a-InGaZnO (In:Ga:Zn = 4:1:1), In atom (neighbours O at 2.07, 2.13, 2.15, 2.16, 2.24 and 2.37 Å; nearest metal Zn at 2.94 Å; 2.81 Å from the defect) at interstitial H (charge +1; as a hydroxyl; nearest metals In at 2.5 Å, In at 2.6 Å, In at 2.8 Å, Ga at 3.1 Å and In at 3.1 Å) / r2SCAN ΔSCF (remark: not checked against measurements; a learned potential made the glass; without the cell's charged background, about 0.2 eV higher per unit of positive charge) / In 3d core-level binding energy shift relative to the In average in the defect-free film 0.13 eV
Si-doped Σ9 (114)[1-10] symmetric tilt grain boundary of fcc Rh, one solute atom per 1.23 nm² / r²SCAN (remark: only its sign was checked against measurements; the host has moments that may be an artifact; the fracture surfaces are metastable) / ΔW_sep per solute atom (Rice-Wang), solute at the most stable site of either fracture surface, negative for embrittlement -0.54 eV / segregation-induced change in ideal work of fracture per unit area, solute at its most stable site on either fracture surface -0.07 J/m^2
a-InGaZnO (In:Ga:Zn = 2:1:1), In atom (bonded to 5 O at 2.11 to 2.25 Å), defect-free, quenched sample 7 / LAK on r2SCAN geometries (remark: such values missed their lab check, which had only other elements; a learned potential made the glass) / C_Q(¹¹⁵In) -170 MHz
(CH3)3CNH* dissociation into CH3C(CH3)NH* and CH3* on the N/Ti-terminated TiN(100) surface / optB88-vdW//rev-vdW-DF2 (remark: the same calculation in rev-vdW-DF2 missed its lab check) / activation energy (Ea) relative to the adsorbed reactant state 1.53 eV